DFT results

- amorphous InGaZnO4 of low density (4.75 g/cm³), O atom (bonded to 2 In and 1 Zn; 3.36 Å from the defect) at an O vacancy (charge 0; the missing O was bonded to 2 In and 1 Ga; nearest metals In at 1.7 Å, Ga at 1.7 Å, In at 1.8 Å, Zn at 3.4 Å and In at 3.8 Å): r2SCAN (remark: such values missed their lab check; a learned potential made the glass) quadrupole coupling C_Q of ¹⁷O 3.18 MHz, field-gradient asymmetry η 0.89